DFT results

r2SCAN ΔSCF on r2SCAN+rVV10 geometries predicts that a surface Zn atom (bonded to H and 3 O; 1.1 Å below the adsorbate-free surface's top heavy atom) beside intact adsorbed SiH2I2 on pristine am-InGaZnO4 surface (at a coverage of 0.86/nm²) (remark: its lab check passed, but had no case like this; one small patch, and a learned potential made the glass; at best metastable, as a reacted form is lower) has a core-level Zn 2p3/2 binding-energy shift (relative to the substrate's own line) of 1.27 eV, an initial-state part of the Zn 2p3/2 shift (relative to the substrate's own line) of 1.34 eV and a final-state (screening) part of the Zn 2p3/2 shift (relative to the substrate's own line) of -0.07 eV.